DFT results

r2SCAN+SOC predicts that ZrTi2InB (space group P4/mmm) has a density of states within about 0.2 eV of the Fermi level of 0.660 states/eV per atom.